First-principles data

r²SCAN predicts that a (10-11)-oriented surface of trigonal Sr$_2$H$_3$I (space group P-3m1) (terminated by a half layer of H, with H and Sr$_2$I beneath) has an outer atoms move out from slab middle (H) of -0.55 Å.
r2SCAN+rVV10 gives the (011) surface of K3NbS4 (space group Pnma) (ending in S over S) an outer atoms move out from slab middle (S) of 0.07 Å.
r²SCAN gives a (101)-oriented surface of monoclinic Ba$_2$YbB$_2$O$_6$Cl (space group P2$_1$/m) (Cl-terminated, with 2 O beneath) an outer atoms move out from slab middle (Cl) of 0.24 Å.
r2SCAN+rVV10 predicts that a (100)-oriented surface of tetragonal Hg$_2$TeS (space group P-4m2) (terminated by a half layer of HgTe, with HgS beneath) has an outer atoms move out from slab middle (Hg) of -1.00 Å and an outer atoms move out from slab middle (Te) of 0.41 Å.
r²SCAN predicts that the (01-12) surface of Sc4Rh2Pd (space group R-3m) (ending in half a plane of Pd over 2 Sc) has an outer atoms move out from slab middle (Pd) of -0.34 Å.
r²SCAN gives the (110) surface of cubic Rb2TiF6 (space group Fm-3m) (ending in 2 F over Rb2TiF2) an outer atoms move out from slab middle (F) of -0.09 Å.
r²SCAN gives a (010)-oriented surface of orthorhombic Ni$_3$Nb (space group Pmmn) (terminated by a half layer of Ni, with NbNi beneath) an outer atoms move out from slab middle (Ni) of -0.22 Å.
r2SCAN+rVV10 predicts that a (100)-oriented surface of cubic Cd$_3$MgTe$_4$ (space group P-43m) (terminated by a half layer of Cd, with 2 Te beneath) has an outer atoms move out from slab middle (Cd) of -1.52 Å.
r²SCAN predicts that a (110)-oriented surface of tetragonal MgSc$_2$Si$_2$ (space group P4/mbm) (terminated by a half layer of Mg, with Sc beneath) has an outer atoms move out from slab middle (Mg) of 0.00 Å.
r²SCAN gives a (001)-oriented surface of tetragonal Li$_2$U$_3$O$_{15}$P$_2$ (space group I4$_1$/amd) (UO$_2$-terminated, with 2 O beneath) an outer atoms move out from slab middle (U) of -0.06 Å and an outer atoms move out from slab middle (O) of 0.06 Å.
r²SCAN gives a (001)-oriented surface of monoclinic Nb$_5$HfC$_4$ (space group C2/m) (terminated by a half layer of Nb, with Nb and C beneath) an outer atoms move out from slab middle (Nb) of -0.20 Å.
r²SCAN gives a (10-11)-oriented surface of trigonal Zn$_2$MgN$_2$ (space group P-3m1) (Zn-terminated, with N beneath) an outer atoms move out from slab middle (Zn) of -0.12 Å.
r2SCAN+rVV10 predicts that a (10-11)-oriented surface of trigonal Sr$_3$Se$_2$S (space group P-3m1) (terminated by a half layer of S, with Sr beneath) has an outer atoms move out from slab middle (S) of -0.14 Å.
r²SCAN gives the (100) surface of GdCoSi3 (space group I4mm) (ending in GdCoSi3 over GdCoSi3) an outer atoms move out from slab middle (Gd) of -0.13 Å and an outer atoms move out from slab middle (Co) of -0.10 Å.
r²SCAN gives a (110)-oriented surface of tetragonal Pd$_2$MgLa$_2$ (space group P4/mbm) (terminated by a half layer of Mg, with La beneath) an outer atoms move out from slab middle (Mg) of -0.21 Å.
r²SCAN predicts that a (010)-oriented surface of orthorhombic Cd$_4$OS$_3$ (space group Pmn2$_1$) (Cd-terminated, with S beneath) has an outer atoms move out from slab middle (Cd) of -0.58 Å.
r2SCAN+U gives a (010)-oriented surface of triclinic BiCoO$_5$As (space group P-1) (terminated by a half layer of O, with Co beneath) an outer atoms move out from slab middle (O) of 0.06 Å.
r²SCAN gives the (101) surface of AgCu2MnSe4 (space group I-42m) (ending in half a plane of Ag over Se) an outer atoms move out from slab middle (Ag) of -1.50 Å.
r2SCAN+rVV10 predicts that the (100) surface of Ga2Te5 (space group I4/m) (ending in Te over Te and Ga2Te) has an outer atoms move out from slab middle (Te) of -0.09 Å.
r²SCAN gives a (100)-oriented surface of beta-Sb$_2$O$_3$ (Sb-terminated, with O beneath) an outer atoms move out from slab middle (Sb) of -0.11 Å.
r²SCAN predicts that a (010)-oriented surface of orthorhombic Au$_3$Ba$_2$ (space group Cmcm) (Ba-terminated, with Au beneath) has an outer atoms move out from slab middle (Ba) of 0.02 Å.
r²SCAN gives a (100)-oriented surface of orthorhombic TiLaO$_3$ (space group Pnma) (terminated by 2 O, with La beneath) an outer atoms move out from slab middle (O) of -0.23 Å.
r²SCAN gives the (01-12) surface of MgTiF6 (space group R-3) (ending in F over 2 F) an outer atoms move out from slab middle (F) of 0.07 Å.
r²SCAN gives the (100) surface of ErPt2Si2 (space group P4/nmm) (ending in ErPt2Si2 over ErPt2Si2) an outer atoms move out from slab middle (Er) of -0.19 Å.
r²SCAN gives a (021)-oriented surface of orthorhombic Zn$_3$ZrMg (space group Cmcm) (terminated by Zn (out of ZrZn), with Zr (out of ZrZn) and Zn beneath) an outer atoms move out from slab middle (Zn) of 0.12 Å.
r2SCAN+rVV10 predicts that a (0001)-oriented surface of trigonal Ga$_2$Mg$_2$Se$_5$ (space group P-3m1) (Se-terminated, with Ga beneath) has an outer atoms move out from slab middle (Se) of 0.00 Å.
r²SCAN predicts that a (101)-oriented surface of orthorhombic Zn$_2$Er (space group Imma) (terminated by 2 Zn, with Er beneath) has an outer atoms move out from slab middle (Zn) of -0.03 Å.
r²SCAN gives a (110)-oriented surface of L12 Zn$_3$Nb (terminated by a half layer of Zn, with NbZn beneath) an outer atoms move out from slab middle (Zn) of -0.18 Å.
r²SCAN predicts that the (100) surface of AuBe5-type ZrNi5 (space group F-43m) (ending in half a plane of Ni over 2 Ni) has an outer atoms move out from slab middle (Ni) of -0.40 Å.
r2SCAN+U predicts that a (101)-oriented surface of tetragonal VZrO$_4$ (space group I4$_1$/a) (ZrO-terminated, with O beneath) has an outer atoms move out from slab middle (Zr) of -0.45 Å and an outer atoms move out from slab middle (O) of 0.16 Å.
r²SCAN predicts that a (01-11)-oriented surface of trigonal V$_2$C (space group P-3m1) (V-terminated, with C beneath) has an outer atoms move out from slab middle (V) of -0.17 Å.
r²SCAN predicts that the (10-11) surface of Ni2AuSn4 (space group R-3m) (ending in Sn over Sn and Ni) has an outer atoms move out from slab middle (Sn) of -0.22 Å.